| formula | space group | system | theory | remark | magnetic moment per atom [μB per atom] | measured |
|---|---|---|---|---|---|---|
| VCo₆Ge | P4/mmm, no. 123 | ε_biax = -1.5% in the (001) plane | r2SCAN | doubtful | 0.8 | - |
| BaFePtO₆ | P-31c, no. 163 | ferromagnetic order | PBEsol | - | 0.2 | - |
| RbCrI₃ | C2/m, no. 12 | antiferromagnetic order between adjacent (001) planes | TPSSh | - | 0.0 | - |
| BaRhBiO6 | P312 | - | BEEF-vdW | - | 0.2 | - |
| CuCo | Pmma, no. 51 | - | HSE06 | - | 1.1 | - |
| Fe2As2N3Br3 | P1 | - | PBEsol+SOC | - | 0.0 | - |
| Ca3NiN2O | P4/mmm | - | LDA | not the ground state | 0.2 | - |
| NiSbO₄ | I4₁md, no. 109 | - | PBEsol | - | 0.2 | - |
| CdFeC₂O₆ | R-3, no. 148 | - | r2SCAN+rVV10 | - | 0.4 | - |
| LaCr₂Si₂ | I4/mmm, no. 139 | ε_[110] = -1.6%, uniaxial | PBEsol | - | 0.0 | - |
| CsKMnCl₄Br₂ | I-4m2, no. 119 | - | PBEsol+U | - | 0.3 | - |
| MoTlCl₆ | Fm-3m, no. 225 | - | PBEsol | - | 0.1 | - |
| CrFe₅Al₄ | P4/mmm, no. 123 | ε_[001] = +2.25%, uniaxial | AM05 | - | 0.0 | - |
| Ti₂Si₂O₇ | C2/m, no. 12 | ε_[010] = +2.25%, uniaxial | LDA | - | 0.2 | - |
| manganese aluminum boride MAB phase | - | ε_[001] = -2%, uniaxial | HISS | doubtful: the run may have ended in a false, metastable or unconverged electronic or spin state | 0.3 | - |
| NpIr₂Si₂ | P4/nmm, no. 129 | uniaxial [001] strain of +2.25%, laterally clamped | r2SCAN | not the ground state | 0.7 | - |
| CaMgCo₄ | F-43m, no. 216 | ε_[001] = -0.75%, uniaxial | PBEsol | - | 0.9 | - |
| L21 Co₂FeSi | - | - | PBEsol | - | 1.3 | saturation moment per atom 1.5 μB (L2_1, ordered bulk samples) |
| Fe₃CoNi₄ | P4/mmm, no. 123 | using the Fe₃CoPt₄ cell parameters | r2SCAN | - | 1.8 | - |
| C8H12Cl4N4O2V2 | P-1 | at 1 GPa | HSE06+D3 | - | 0.1 | - |
| Ca₂MnI₆ | P-31m, no. 162 | at 1 GPa | LDA | - | 0.6 | - |
| Ti₃Cu₄ | I4/mmm, no. 139 | ε_biax = -1.2% in the (001) plane | PBEsol+SOC | - | 0.1 | - |
| Sc₂MnIr₂NiAl₂ | P-4m2, no. 115 | - | r2SCAN | doubtful | 0.3 | - |
| RbTmO₂ | R-3m, no. 166 | - | PBEsol | - | 0.5 | - |